* C15 HfZn2 [Fd-3m]: DFT-r2SCAN spin moment at the Hf site 0.62 μB